InAu$_{2}$Th(110) surface in #225, InAu2Th termination above InAu2Th
functional: r²SCAN
surface formation energy: 1.04 J/m2

InPdLa(10-10) surface in #189, La termination above Pd
functional: r²SCAN
surface formation energy: 1.13 J/m2

TaLaBa$_{2}$O$_{6}$(001) surface in #12, half a layer of La termination above O
functional: r²SCAN
surface formation energy: 1.26 J/m2

Al$_{18}$W$_{2}$Mg$_{3}$(110) surface in #227, half a layer of Al termination above half a layer of MgW, 2 Al, 2 Al, half a layer of Al and Mg$_{2}$WAl$_{4}$
functional: r²SCAN
surface formation energy: 1.34 J/m2